According to PET-OMat-S (machine-learned potential), CdB2C2 (Pnnm) has an average volume per atom of 11 Å3/atom.